Computed values

the aqueous equilibrium [WO2Cl(OH)(H2O)2] + Cl⁻ + H⁺ ⇌ [WO2Cl2(H2O)2] + H2O by LC-ωPBE-D3(BJ)/SMD//B3LYP-D4 with no outer waters and a literature proton hydration energy (remark: not checked against measurements, and ωB97M-V/SMD's mean absolute error on binding constants is 8.1 log units) → log10 equilibrium constant (25 °C) 3.9
ligand exchange [Sb(OH)6]⁻ + H⁺ + Cl⁻ → [SbCl(OH)5]⁻ + H2O in water by PBE0-D3(BJ)/SMD//B3LYP-D4 with 12 explicit outer waters (remark: not checked against measurements, and ωB97M-V/SMD's mean absolute error on binding constants is 1.8 log units) → log10 equilibrium constant (25 °C) -0.6
reaction [WO3F(OH)]²⁻ + HF ⇌ [WO2F2(OH)2]²⁻ in aqueous solution by DLPNO-CCSD(T)/CBS//B3LYP-D4 plus ωB97M-V/SMD solvation with no outer waters (remark: not checked against measurements, and ωB97M-V/SMD's mean absolute error on binding constants is 8.1 log units) → log10 equilibrium constant (25 °C) 6.6
the aqueous equilibrium [PtCl(OH)5]²⁻ + Cl⁻ + H⁺ ⇌ [PtCl2(OH)4]²⁻ + H2O by ωB97M-V/C-PCM//B3LYP-D4 with no outer waters and a literature proton hydration energy (remark: not checked against measurements, and ωB97M-V/SMD's mean absolute error on binding constants is 8.1 log units) → log10 equilibrium constant (25 °C) 12.4
reaction [B(OH)3] + C2H2O4 ⇌ [B(C2O4)(OH)(H2O)] + H2O in aqueous solution, ligand, in any protonation state: oxalate by LC-ωPBE-D3(BJ)/SMD//B3LYP-D4 with no outer waters (remark: not checked against measurements, and ωB97M-V/SMD's mean absolute error on binding constants is 8.1 log units) → log10 equilibrium constant (25 °C) -3.9
ligand substitution in aqueous medium ([WO2(OH)2(H2O)2] + C2H5NO2 ⇄ [WO2(C2H4NO2)(OH)(H2O)] + 2 H2O), ligand, in any protonation state: acetohydroxamate by DLPNO-CCSD(T)/CBS//B3LYP-D4 plus ωB97M-V/SMD solvation with no outer waters (remark: not checked against measurements, and ωB97M-V/SMD's mean absolute error on binding constants is 8.1 log units) → log10 equilibrium constant (25 °C) 8.9
the aqueous equilibrium [As(OH)3] + H3PO4 ⇌ [As(H2PO4)(OH)2] + H2O, ligand, in any protonation state: phosphate by r2SCAN-D4/SMD//B3LYP-D4 with no outer waters (remark: not checked against measurements, and ωB97M-V/SMD's mean absolute error on binding constants is 8.1 log units) → log10 equilibrium constant (25 °C) -0.2
the aqueous equilibrium [MoO2(OH)2(H2O)] + C6H6O ⇌ [MoO2(C6H5O)(OH)(H2O)2], ligand, in any protonation state: phenolate by PBE0-D3(BJ)/SMD//B3LYP-D4 with no outer waters (remark: not checked against measurements, and ωB97M-V/SMD's mean absolute error on binding constants is 8.1 log units) → log10 equilibrium constant (25 °C) -3.1